DFT results

Ba4Nb2TeO12 (R3m), interstitial Te
functional: r2SCAN with HSE06 band edges
remark: further charges may be stable
unpaired electron number in the q = +6 state: 0.00
unpaired electron number in the q = +5 state: 1
unpaired electron number in the q = +4 state: 0.00
unpaired electron number in the q = +2 state: 0.00
unpaired electron number in the q = 0 state: 0.00

ordered Cd0.5Zn0.5Se (Pmn2_1), interstitial cadmium
functional: r2SCAN+rVV10 with HSE06 band edges
remark: further charges may be stable
unpaired electron number in the q = +2 state: 0.00
unpaired electron number in the q = +1 state: 1
unpaired electron number in the q = 0 state: 0.00

Te2O3F2 (P-1), missing tellurium atom, Wyck. 2i, x/a = 0.12, y/b = 0.4, z/c = 0.22
functional: r2SCAN+rVV10 with HSE06 band edges
unpaired electron number in the q = +2 state: 0.00
unpaired electron number in the q = 0 state: 2
unpaired electron number in the q = -3 state: 1
unpaired electron number in the q = -4 state: 0.00

Sr3O(CO4) (I4/mcm), substitutional barium on the strontium site, position 4a, x/a = 0, y/b = 0, z/c = 0.25
functional: r2SCAN with HSE06 band edges
remark: further charges may be stable
unpaired electron number in the q = 0 state: 0.00
unpaired electron number in the q = -1 state: 1
unpaired electron number in the q = -2 state: 2

Ga4SnS7 (Pc), missing sulfur atom, position 2a, x/a = 0.36, y/b = 0.42, z/c = 0.69
functional: r2SCAN with HSE06 band edges
unpaired electron number in the q = +2 state: 0.00
unpaired electron number in the q = 0 state: 0.00
unpaired electron number in the q = -1 state: 1
unpaired electron number in the q = -2 state: 0.00

Ba2Sc2(B2O5)(BO3)2 (C2/c), missing boron atom, on the 8f position with (x, y, z) = (0.05, 0.33, 0.91)
functional: r2SCAN with HSE06 band edges
unpaired electron number in the q = +2 state: 1
unpaired electron number in the q = +1 state: 0.00
unpaired electron number in the q = 0 state: 1
unpaired electron number in the q = -1 state: 0.00
unpaired electron number in the q = -3 state: 0.00

double perovskite barium magnesium tungstate, substitutional nitrogen on the oxygen site
functional: r2SCAN with HSE06 band edges
unpaired electron number in the q = +3 state: 0.00
unpaired electron number in the q = +2 state: 1
unpaired electron number in the q = +1 state: 2
unpaired electron number in the q = 0 state: 1
unpaired electron number in the q = -1 state: 0.00

Ba5SnTe6 (C2/m), missing tellurium atom, Wyck. 4i, x/a = 0.26, y/b = 0, z/c = 0.74
functional: r2SCAN+rVV10 with HSE06 band edges
remark: further charges may be stable
unpaired electron number in the q = +2 state: 0.00
unpaired electron number in the q = +1 state: 1
unpaired electron number in the q = 0 state: 0.00

cubic gallium(III) arsenide, molybdenum in an interstitial position
functional: r2SCAN with HSE06 band edges
unpaired electron number in the q = +2 state: 2
unpaired electron number in the q = +1 state: 1
unpaired electron number in the q = 0 state: 0.00

garnet-type Ca3Zn3Te2O12, substitutional nitrogen on the oxygen site
functional: r2SCAN with HSE06 band edges
unpaired electron number in the q = +1 state: 2
unpaired electron number in the q = 0 state: 1
unpaired electron number in the q = -1 state: 0.00

chalcopyrite copper gallium selenide, interstitial selenium
functional: r2SCAN with HSE06 band edges
unpaired electron number in the q = +1 state: 1
unpaired electron number in the q = 0 state: 0.00

lanthanum disilicate (La2Si2O7) (P1), substitutional iron on the lanthanum site, position 1a, x/a = 0.06, y/b = 0.53, z/c = 0.48
functional: r2SCAN with HSE06 band edges
remark: further charges may be stable
unpaired electron number in the q = +1 state: 4
unpaired electron number in the q = 0 state: 5
unpaired electron number in the q = -1 state: 4
unpaired electron number in the q = -2 state: 3